First-principles data

1. bare Cu(111), N atom (in a molecule with no bond to the surface; bonded to H and 2 C) of intact adsorbed pyrrole, coverage 1.14 per nm²: r2SCAN ΔSCF on r2SCAN+rVV10 geometries (remark: not checked against measurements) initial-state part of the N 1s shift (relative to N bonded to H and 2 C in gaseous pyrrole, after adding the adsorbate-free surface's work function) 1.80 eV
2. hydroxyl-terminated beta-Ga2O3 (010) surface carrying 5.8 OH/nm² at terminal sites and 5.8 OH/nm² at bridging sites, N atom (in C9H24HfN3; bonded to 2 C and Hf; one of 3 alike) of the adsorbed product of the step O-H* + Hf(NEtMe)4 → O-Hf(NEtMe)3* + HNEtMe, adsorbate coverage of 0.73 per nm²: r2SCAN ΔSCF on r2SCAN+rVV10 geometries (remark: not checked against measurements; the product may have lower forms) nitrogen 1s chemical shift (initial-state part only) vs. N bonded to 2 C and Hf in gas-phase tetrakis(ethylmethylamino)hafnium -0.19 eV
3. α-cristobalite SiO2(101) with 4.9 single silanols per nm², N atom (in C2H6NSb; bonded to 2 C and Sb) of the adsorbed product of the step O-Sb(NMe2)2* + H → O-Sb(NMe2)* + HNMe2 (earlier: Sb(NMe2)3 binds at O-H and loses NMe2 as HNMe2), coverage 0.61 per nm²: r2SCAN ΔSCF on r2SCAN+rVV10 geometries (remark: not checked against measurements; the product may have lower forms) initial-state part of the N 1s shift (relative to N bonded to 2 C and Sb in gaseous Sb(NMe2)3) 1.01 eV